First-principles data

r²SCAN on HSE06 geometries run on 4H-carborundum (P6_3mc, no. 186), defect pair of boron replacing carbon and gallium replacing silicon, polytype: 4H, defect charge: -1, total spin: 1/2, Si site: hexagonal, C site: quasi-cubic, approx. defect point group: Cs finished: net spin on all the B atoms = 0.41 electrons, net spin on all the C atoms = 0.36 electrons, net spin on all the Ga atoms = 0.14 electrons, net spin on all the Si atoms = 0.08 electrons
PBEsol on HSE06 geometries run on C (Fd-3m), B on C's site next to N on C's site, charge -1, spin 1/2, about Cs symmetry finished: net spin on all the B atoms = 0.00 electrons, net spin on all the C atoms = 0.80 electrons, net spin on all the N atoms = 0.20 electrons
DD-PBE0 on HSE06 geometries run on cubic boron nitride, defect pair of carbon replacing nitrogen and oxygen replacing nitrogen, +1 charge state, S = 1/2, symmetry close to C1 finished: net spin on all the B atoms = 0.20 electrons, net spin on all the C atoms = 0.35 electrons, net spin on all the N atoms = 0.44 electrons, net spin on all the O atoms = 0.00 electrons
HSE06 run on HfSiO4 (I41/amd), B on Si's site next to N on O's site, charge -1, spin 1/2, about Cs symmetry finished: net spin on all the B atoms = 0.00 electrons, net spin on all the Hf atoms = 0.00 electrons, net spin on all the N atoms = 0.87 electrons, net spin on all the O atoms = 0.13 electrons, net spin on all the Si atoms = 0.00 electrons